Calculated properties

Calculations on Mg2ZnO3 (P3m1) (-1.6% biaxial strain in the (0001) plane) with rigid-ion Morse (force field) yield an elastic strain energy of 2.906 meV/atom and a mean in-plane stress σ∥ (positive = tensile) of -2.570 GPa.
With SevenNet-l3i5 (machine-learned potential), we obtain for a 2D form of In2TeSe (in-plane uniaxial ε = +2%, ⊥ shortest lattice translation, other dimensions kept constant) an elastic strain energy of 1.800 meV/atom and an in-plane uniaxial stress (+ tensile, − compressive) of 0.746 N/m.